Computed values

Calculations on Pd2In3Ga (Pn-3m) with mBEEF yield a computed band gap of 0.00 eV. Calculations on FeNi2 (P-3m1) with DFT-PBEsol yield a formation energy from the elements of -0.01 eV/atom. With DFT (r2SCAN), we obtain for Ta3Te (Pm-3n) a volume of 18.3 A^3/atom. With DFT-PBEsol, we obtain for PrCuO3 (R-3c) a mean density of states in a window of roughly ±0.4 eV centred on E_F of 1.351 states/eV per atom, a spin polarization near the Fermi level of 74.41 % and a largest local spin magnetic moment μ_spin of 1.504 μ_B.